tetragonal YSc2Pt9 (No. 123) | r²SCAN | volume: 16.2 Å³ per atom
triclinic BiPd2O4 (No. 2) | HSE06 + spin-orbit coupling | electron effective mass: 1.30 electron masses